DFT results

[r²SCAN+rVV10] P42/nmc HfO2(001), distorted by relaxation, on Pnma NiSi(001) (remark: this method missed its lab check): out-of-plane ε∞ of the film = 4.61